Simulation summary

MoSi2 (I4/mmm), decohesion at a (001) layer of boron atoms substituting for silicon, C11b structure, 2.44 B per nm² or 1 per 4 primitive cells of the plane, charge-neutral cell, cleaved between atomic planes 1.33 Å apart, Si-terminated on both sides
functional: r2SCAN+rVV10 on r2SCAN geometries
remark: not checked against measurements
change in relaxed work of separation per B atom (bulk-to-surface segregation energy, negative if embrittling): -1.17 eV
relative change in relaxed cleavage energy compared with the pristine crystal: -8.4 %
Griffith work of fracture after relaxation (both fracture surfaces together): 5.02 J/m2